Computed values

We ran PBEsol on SrAg2SnS3Se [P2] and found that its atomic volume is 23.8 Å³ per atom.
We ran PBEsol on Be12V [I4/mmm] and found that its average DOS within approximately ±0.4 eV of the Fermi level is 0.233 states/eV per atom, its DOS spin polarization near EF is -0.22 % and its largest on-site spin moment is 0.311 Bohr magnetons.
We ran BEEF-vdW on Sc4As3S [Cmmm] and found that its atomic volume is 20.1 Å³ per atom.
When Y4Rh3Pt [P4/mmm] (+3% biaxial strain in the (110) plane, other dimensions held) is calculated with PET-MAD-S 1.6 (machine-learned potential), the E_strain is 24.16 meV atom⁻¹ and the average in-plane stress (tensile positive) is 6.019 GPa.
When Ti3Rh4Ni [P4/mmm] is calculated with r2SCAN, the lattice parameter along the a axis is 4.190 Å, the lattice parameter c is 6.421 Å, the crystal density is 9.042 g/cc and the nearest-neighbor distance averaged over all atoms is 2.624 Å.
Experimentally, unstrained Co2FeSi (Fm-3m) has a saturation moment per atom of 1.49 μB (at 4.2 or 5 K). When Co2FeSi [Fm-3m] (+1.5% strain applied along the [111] axis) is calculated with PBEsol, the magnetization M is 1.30 μ_B/atom.
We ran r2SCAN on NiAs-type vanadium monosulfide [P63/mmc] (under an applied pressure of 10 GPa) and found that its average DOS within approximately ±0.2 eV of the Fermi level is 0.666 states/eV per atom and its mean carrier speed at the Fermi energy is 3.962 10⁵ m/s.
We ran r2SCAN on Cu4AgAl5 [P4/mmm] (+2.4% axial strain along [110] at fixed cross-section) (remark: doubtful: the k-mesh, or the interpolation on it, may be too coarse) and found that its E_strain is 4.876 meV atom⁻¹ and its uniaxial stress (+ tensile, − compressive) is 4.515 GPa.
When chalcopyrite magnesium germanium arsenide ((100) biaxial strain, ε∥ = +2.4%, ε⊥ = 0) is calculated with TASK, the effective mass of electrons is 0.16 m0.
We ran PBEsol on W3MoN4 [Fdd2] and found that its average DOS within approximately ±0.4 eV of the Fermi level is 0.516 states/eV per atom and its relative energy E_rel (reference: Imm2 ordering) is 0.667 meV atom⁻¹.
When C3H3IO2 [Cmce] (under an applied pressure of 1 GPa) is calculated with rVV10, the effective mass of electrons is 1.91 m0.
When Na2ZnSiSe4 [I-4] (under an applied pressure of 2 GPa) is calculated with TASK, the direction-averaged hole mass mh (harmonic mean) is 0.649 m0.